tungsten vanadium telluride WVTe4, 2D slab by HSEsol => maximum spin magnetic moment on a single atom 1.381 μ_B